Simulation summary

We ran PBEsol on Pt4Ir5CoGd2 (Immm, #71) and found that its average bond length from Co to its 8 closest atoms is 2.563 Å.